First-principles data

RuCuZnSn (F-43m) by WC -> electronic density of states near the Fermi level (within about 0.2 eV) 0.526 states/eV per atom, ⟨v_F⟩ 5.875 10⁵ m/s
K (Im-3m), +2% biaxial strain in the (001) plane, other dimensions held by HSE06 -> electronic density of states near the Fermi level (within about 0.2 eV) 0.668 states/eV per atom, ⟨v_F⟩ 9.573 10⁵ m/s
MoIr (P4/mmm) by HSEsol -> electronic density of states near the Fermi level (within about 0.2 eV) 0.353 states/eV per atom, ⟨v_F⟩ 9.879 10⁵ m/s
TiW₂TaSi₄ (Pmm2) by r²SCAN (remark: doubtful) -> electronic density of states near the Fermi level (within about 0.2 eV) 0.385 states/eV per atom
TiOsP (P6̄2m) by r²SCAN -> electronic density of states near the Fermi level (within about 0.2 eV) 0.669 states/eV per atom
SiSn (Cm), at 3 GPa by PBEsol -> electronic density of states near the Fermi level (within about 0.2 eV) 0.081 states/eV per atom
Hf₂MnN (Cmcm) by r²SCAN -> electronic density of states near the Fermi level (within about 0.2 eV) 0.407 states/eV per atom, spin polarization near the Fermi level -16.99 %, largest local magnetic moment (spin contribution) 3.871 μ_B
BaEu₄Cd (P4/mmm) by PBEsol -> electronic density of states near the Fermi level (within about 0.2 eV) 1.570 states/eV per atom, spin polarization near the Fermi level 50.66 %, G_VRH 11.58 GPa, Young's modulus (Voigt–Reuss–Hill average) 28.49 GPa, elastic tensor component C11 33.27 GPa, elastic tensor component C12 6.53 GPa
Cd₄SnS₄Te (R3m) by r²SCAN -> electronic density of states near the Fermi level (within about 0.2 eV) 0.108 states/eV per atom
WMoSi₄ (P4/mmm) by r2SCAN+SOC -> electronic density of states near the Fermi level (within about 0.2 eV) 0.070 states/eV per atom
TiIr₂Au (P4/mmm) by HSE06 -> electronic density of states near the Fermi level (within about 0.2 eV) 0.559 states/eV per atom, ⟨v_F⟩ 4.177 10⁵ m/s
TiP (Fm-3m), on the lattice of AlP by optB88-vdW -> electronic density of states near the Fermi level (within about 0.2 eV) 0.757 states/eV per atom, ⟨v_F⟩ 4.569 10⁵ m/s
AgHfZn4 (P6/mmm) by r2SCAN+D3(BJ)-ATM -> electronic density of states near the Fermi level (within about 0.2 eV) 0.373 states/eV per atom
YGe3 (Cmcm), +2.4% biaxial strain in the (010) plane by PBEsol -> electronic density of states near the Fermi level (within about 0.2 eV) 0.348 states/eV per atom, strain energy 11.53 meV atom⁻¹, mean biaxial stress (tension positive) 3.636 GPa
Ni₂Sn₃ (P3̄m1) by PBEsol -> electronic density of states near the Fermi level (within about 0.2 eV) 0.528 states/eV per atom, G_VRH 18.67 GPa, Young's modulus (Voigt–Reuss–Hill average) 52.54 GPa, elastic tensor component C11 143.0 GPa, elastic tensor component C12 83.25 GPa, elastic tensor component C13 85.38 GPa
Ca2PdAgP2 (P-6m2) by SCAN -> electronic density of states near the Fermi level (within about 0.2 eV) 0.224 states/eV per atom
VSi₂ (vanadium disilicide) (Fddd), -1% biaxial strain in the (100) plane by r2SCAN+rVV10 -> electronic density of states near the Fermi level (within about 0.2 eV) 0.432 states/eV per atom, strain energy 3.624 meV atom⁻¹, mean biaxial stress (tension positive) -4.819 GPa
AuNi (Pm3̄m) by vdW-DF3-opt2 -> electronic density of states near the Fermi level (within about 0.2 eV) 1.322 states/eV per atom, ⟨v_F⟩ 2.633 10⁵ m/s
Ca₄Pt (Pm3̄m) by r²SCAN -> electronic density of states near the Fermi level (within about 0.2 eV) 0.634 states/eV per atom
β-zirconium monosilicide by HSE06 -> electronic density of states near the Fermi level (within about 0.2 eV) 0.195 states/eV per atom, ⟨v_F⟩ 6.269 10⁵ m/s
ZrPdTe₄ (P3̄m1) by OFR2 -> electronic density of states near the Fermi level (within about 0.2 eV) 0.300 states/eV per atom
HfTeSe (C2/m), at 6 GPa by r2SCAN+rVV10 -> electronic density of states near the Fermi level (within about 0.2 eV) 0.124 states/eV per atom
BaAu₃Si (R3m) by r²SCAN -> electronic density of states near the Fermi level (within about 0.2 eV) 0.296 states/eV per atom
Rh2ZnIn (P4/mmm), +2% biaxial strain in the (110) plane by mBEEF -> electronic density of states near the Fermi level (within about 0.2 eV) 0.316 states/eV per atom, ⟨v_F⟩ 6.551 10⁵ m/s, strain energy 12.98 meV atom⁻¹, mean biaxial stress (tension positive) 6.616 GPa